DFT results

Crystal & Case & Method & Remark & Result \\
\hline
an O vacancy with added H near the interface of amorphous Al2O3 on amorphous SiO2 & 1.2 Å into the amorphous Al2O3 from interface 2 & r2SCAN & one site in one model; this method missed its lab check & Si–H bond length in charge state +1 1.465 Å; harmonic ν(Si-H) at charge state +1 2305 cm-1; Si-H stretching-mode wavenumber including anharmonicity, charge state +1 2236 cm-1; harmonic Si–²H stretching frequency, charge state +1 1658 cm-1; anharmonic Si–D stretching-mode wavenumber (q = +1) 1622 cm-1 \\
an O vacancy with added H and OH near the interface of amorphous SiO2 on monolayer MoS2 & 1.8 Å into the amorphous SiO2 from interface 1 & r2SCAN+rVV10 & one site in one model; this method missed its lab check & Si–H bond length in charge state 0 1.470 Å; harmonic ν(Si-H) at charge state 0 2289 cm-1; Si-H stretching-mode wavenumber including anharmonicity, charge state 0 2223 cm-1; harmonic Si–²H stretching frequency, charge state 0 1647 cm-1; anharmonic Si–D stretching-mode wavenumber (q = 0) 1612 cm-1 \\
Si-site P complexed with H in the vicinity of the interface between SiO$_2$ and basal-plane 4H-SiC & 0.8 Å deep in 4H-SiC, interface 1, Si-face (0001) 4H-SiC/SiO$_2$ & r2SCAN & one site in one model; this method missed its lab check & Si–H bond length in charge state +1 1.482 Å; harmonic ν(Si-H) at charge state +1 2219 cm-1; Si-H stretching-mode wavenumber including anharmonicity, charge state +1 2153 cm-1; harmonic Si–²H stretching frequency, charge state +1 1597 cm-1; anharmonic Si–D stretching-mode wavenumber (q = +1) 1562 cm-1 \\